DFT results

| Compound | Space group | Method | Density [g/cm³] | Energy above competing phases [meV/atom] | Cohesive energy [eV/atom] |
|---|---|---|---|---|---|
| barium hexafluoropalladate(IV) (BaPdF6) | #166 | r2SCAN | 5.13 | -194 | 4.04 |